At the PBEsol on HSE06 geometries level, Cl on O's site next to Mg on Zr's site in monoclinic ZrO2 [P21/c] (charge -2, spin 1/2, on the O site with 3 Zr at a mean 2.09 Å, about C1 symmetry, nucleus: Zr with 7 O at 2.07 to 2.27 Å, 3.18 Å from the atom with the most spin) (remark: not checked against measurements) shows an e²qQ/h (⁹¹Zr) of -10.6 MHz.